Within DFT-PBEsol, Mg3CdSnSiO8 (R3m, no. 160) is found to have an electron band mass of 0.29 m₀.
Within DFT-PBEsol, Y2ScInN4 (R-3m, no. 166) is found to have an electron band mass of 0.39 m₀.
An isolated sheet of β-PbO (Pbcm, no. 57) (2 layers) was studied in r²SCAN+rVV10, where its electron band mass equals 0.37 m₀.
An isolated sheet of Sn3ZnO4 (Pmm2, no. 25) (2 layers) was studied in PBE+D3(BJ), where its electron band mass equals 0.80 m₀.
Y3TlZnAs3P (R3m, no. 160) was studied in DFT-PBE, where its electron band mass equals 0.71 m₀.
Within r²SCAN+rVV10, InGa2Al2N5 (Cm, no. 8) is found to have an electron band mass of 0.21 m₀.
Within DFT-PBEsol, Al6As2PSb3 (P31m, no. 157) (remark: doubtful: the gap is so narrow that the bands may be inverted) is found to have an electron band mass of 0.12 m₀.
Within DFT (LDA), a sheet of 3R-MoS2 (R3m) (2 layers) (remark: doubtful) is found to have an electron band mass of 0.74 m₀.